Calculated properties

We ran HSE06 on interstitial sodium in argutite (germania) (remark: a lower state may be missing; this method missed its lab check) and found that its most positive stable charge state is 1 e and its lowest value of q among the stable charge states is 0.00 e. When titanium-site ruthenium in anatase titanium dioxide is calculated with DD-RSH-CAM (remark: a charge may not be stable), the most positive stable charge state is 4 e. We ran r2SCAN with HSE06 band edges on titanium-site arsenic in rhombohedral BTO (remark: this method missed its lab check) and found that its most positive stable charge state is 1 e and its lowest value of q among the stable charge states is -1 e. When interstitial nickel in 2H-tungsten diselenide in P63/mmc is calculated with HSE06 (remark: a lower state may be missing; a further charge may be stable; this method missed its lab check), the most positive stable charge state is 1 e and the lowest value of q among the stable charge states is 0.00 e. When Pd on Ge's site in zinc-blende GeSi in F-43m is calculated with r2SCAN with HSE06 band edges (remark: a further charge may be stable), the most positive stable charge state is 0.00 e. When molybdenum-site chromium in 3R-molybdenum disulphide is calculated with HSE06 (remark: this method missed its lab check), the most positive stable charge state is 0.00 e. We ran DD-RSH-CAM on magnesium-site palladium in magnesium oxide (MgO) in Fm-3m and found that its most positive stable charge state is 2 e and its lowest value of q among the stable charge states is -2 e. We ran DD-RSH-CAM on Se on N's site in beta-Si3N4 in P63/m (on the 2c site with 3 Si neighbours at a mean 1.73 Å) (remark: the carriers may be the host's own; a charge may not be stable; this method missed its lab check) and found that its most positive stable charge state is 3 e. When gallium-site iron in zinc blende gallium arsenide is calculated with r2SCAN with HSE06 band edges (remark: this method missed its lab check), the most positive stable charge state is 0.00 e and the lowest value of q among the stable charge states is -1 e. We ran r2SCAN with HSE06 band edges on selenium-site antimony in zinc blende ZnSe in F-43m (remark: this method missed its lab check) and found that its most positive stable charge state is 1 e and its lowest value of q among the stable charge states is -1 e. We ran r2SCAN with HSE06 band edges on a substitutional phosphorus atom in diamond cubic silicon in Fd-3m (remark: a further charge may be stable; this method missed its lab check) and found that its most positive stable charge state is 1 e and its lowest value of q among the stable charge states is 0.00 e. We ran r2SCAN+rVV10 with HSE06 band edges on interstitial ruthenium in α-arsenic tritelluride (remark: a lower state may be missing; a further charge may be stable; this method missed its lab check) and found that its most positive stable charge state is 2 e and its lowest value of q among the stable charge states is 0.00 e. We ran DD-RSH-CAM on Co on C's site in C in Fd-3m (remark: this method missed its lab check) and found that its most positive stable charge state is 1 e and its lowest value of q among the stable charge states is -2 e. We ran HSE06 on interstitial oxygen in α-antimony(III) telluride (remark: a lower state may be missing; a further charge may be stable; this method missed its lab check) and found that its most positive stable charge state is 0.00 e and its lowest value of q among the stable charge states is -2 e. We ran HSE06 on interstitial boron in tungsten(VI) oxide (WO3) in P21/c (remark: a lower state may be missing; a further charge may be stable; this method missed its lab check) and found that its most positive stable charge state is 3 e and its lowest value of q among the stable charge states is 0.00 e. We ran HSE06 on interstitial arsenic in α-quartz silica in P3221 (remark: a lower state may be missing; a further charge may be stable; this method missed its lab check) and found that its most positive stable charge state is 3 e and its lowest value of q among the stable charge states is -3 e. When germanium-site aluminum in orthorhombic germanium selenide is calculated with r2SCAN+rVV10 with HSE06 band edges (remark: this method missed its lab check), the most positive stable charge state is 1 e and the lowest value of q among the stable charge states is -1 e. We ran r2SCAN with HSE06 band edges on titanium-site molybdenum in cubic STO in Pm-3m (remark: a further charge may be stable) and found that its most positive stable charge state is 2 e and its lowest value of q among the stable charge states is -1 e. When zinc-site gold in indium gallium zinc oxide (ZnInGaO4) in R3m is calculated with r2SCAN with HSE06 band edges (remark: this method missed its lab check), the most positive stable charge state is 2 e and the lowest value of q among the stable charge states is -1 e. We ran HSE06 on aluminum-site zinc in AlAs4In3 in P-43m (chemically ordered alloy) (remark: not checked against measurements) and found that its most positive stable charge state is 0.00 e and its lowest value of q among the stable charge states is -1 e. When interstitial F in rhombohedral Bi2Te3 in R-3m is calculated with DD-RSH-CAM (remark: a lower state may be missing; this method missed its lab check), the most positive stable charge state is 1 e and the lowest value of q among the stable charge states is -1 e. When cadmium-site silver in wurtzite cadmium selenide in P63mc is calculated with r2SCAN+rVV10 with HSE06 band edges (remark: a further charge may be stable; this method missed its lab check), the most positive stable charge state is 0.00 e and the lowest value of q among the stable charge states is -1 e. When germanium-site antimony in GeSi3 in P-4m2 (chemically ordered alloy) is calculated with DD-RSH-CAM (remark: a further charge may be stable; this method missed its lab check), the most positive stable charge state is 1 e and the lowest value of q among the stable charge states is 0.00 e. When interstitial carbon in Al7GaN8 in Cm (chemically ordered alloy) is calculated with DD-RSH-CAM (remark: a lower state may be missing; this method missed its lab check), the most positive stable charge state is 4 e and the lowest value of q among the stable charge states is -2 e. We ran HSE06 on dysprosium-site germanium in bixbyite dysprosia (Wyckoff 8a site, 6-fold coordinated by O, mean neighbour distance 2.28 Å) (remark: this method missed its lab check) and found that its most positive stable charge state is 1 e and its lowest value of q among the stable charge states is -1 e. We ran HSE06 on magnesium-site molybdenum in rutile magnesium fluoride (remark: a further charge may be stable; the carriers may be the host's own; a charge may not be stable) and found that its most positive stable charge state is 3 e. We ran r2SCAN with HSE06 band edges on hafnium-site boron in zircon-type hafnium silicate (remark: a further charge may be stable; this method missed its lab check) and found that its most positive stable charge state is 3 e and its lowest value of q among the stable charge states is -1 e. When oxygen-site bromine in monoclinic gallium(III) oxide (Wyckoff position 4i, 3-fold coordinated by Ga, average bond length 1.91 Å) is calculated with DD-RSH-CAM (remark: the carriers may be the host's own; a charge may not be stable; a further charge may be stable; this method missed its lab check), the most positive stable charge state is 2 e. When a substitutional boron atom in diamond-cubic germanium is calculated with DD-RSH-CAM (remark: this method missed its lab check), the most positive stable charge state is 0.00 e and the lowest value of q among the stable charge states is -1 e. When Ti on Mo's site in 2H-MoSe2 in P63/mmc is calculated with r2SCAN+rVV10 with HSE06 band edges (remark: a lower state may be missing; this method missed its lab check), the most positive stable charge state is 0.00 e. When carbon-site niobium in 4H-silicon carbide (Wyckoff 2a site, 4-fold coordinated by Si, mean neighbour distance 1.89 Å) is calculated with DD-RSH-CAM (remark: a further charge may be stable), the most positive stable charge state is 3 e and the lowest value of q among the stable charge states is -1 e. When lithium-site phosphorus in ferroelectric lithium niobate in R3c is calculated with DD-RSH-CAM (remark: a further charge may be stable), the most positive stable charge state is 4 e and the lowest value of q among the stable charge states is 0.00 e.